{"compound": "MnCu3Al4", "space_group": "P4/mmm", "system": "(110) surface, 6.2 Å film", "method": "r2SCAN", "calculated band gap [eV]": 0.00}
{"compound": "Mo2TiSe2Te4", "space_group": "P3m1, No. 156", "system": "V_Te⁰ center (site 1 of 4), supercell size: 36 atoms", "method": "HSE06", "calculated widest gap near the Fermi level [eV]": 0.278, "calculated gap between filled and empty levels [eV]": 0.278, "net spin moment of the cell [μB]": 0.000, "largest spin moment on one atom [μB]": 0.061}
{"compound": "Mg2GeSiN4", "space_group": "Pmn21", "system": "Fe substituting for Si, 1 in 4", "method": "r2SCAN", "lattice constant a [Å]": 6.212, "lattice constant b [Å]": 5.733, "lattice constant c [Å]": 5.065, "mean distance from the doped site to its 4 nearest neighbours [Å]": 1.885, "change in volume per atom [%]": 1.429}
{"compound": "In3Pd2Sc3", "space_group": "P-62m, No. 189", "system": "Pb_In center, 1 out of 9", "method": "PBEsol", "substitution energy [eV]": 0.22}
{"compound": "Au6Mg", "space_group": "P4/mmm, No. 123", "system": "V_Au⁰ center (12-fold site), 28-atom cell, Mg-rich growth conditions", "method": "vdW-DF-cx", "remark": "doubtful: it includes the strain energy of another functional's geometry", "formation energy [eV]": 0.97}
{"compound": "M'-type TaGdO4", "system": "Ir_Ta center, 1 out of 4", "method": "HISS", "remark": "doubtful", "calculated widest gap near the Fermi level [eV]": 2.354}
{"compound": "perovskite GaYO3", "space_group": "Pnma, No. 62", "system": "Cd_Y center, 1 out of 8", "method": "HSE06", "remark": "doubtful: it includes the strain energy of another functional's geometry", "substitution energy [eV]": 9.07}
{"compound": "Cd2Zr4O", "space_group": "P-1, No. 2", "method": "PBEsol", "calculated band gap [eV]": 0.00}
{"compound": "HgMg2Se3", "space_group": "Cc, No. 9", "system": "Tl_Hg center, 1 out of 6", "method": "PBEsol+D3", "remark": "doubtful: it includes the strain energy of another functional's geometry", "substitution energy [eV]": 0.35}
{"compound": "AuKSe", "space_group": "Cmcm, No. 63", "system": "(010) facet, film thickness 16.3 Å", "method": "r²SCAN+D3(BJ)", "ionization potential [eV]": 4.52}
{"compound": "alpha-Sn", "method": "PBEsol", "density of states within about 0.4 eV of the Fermi level [states/eV per atom]": 0.090}
{"compound": "ilmenite-type SnCaO3", "system": "(10-11) facet, film thickness 9.1 Å", "method": "LDA", "electron affinity [eV]": 3.15}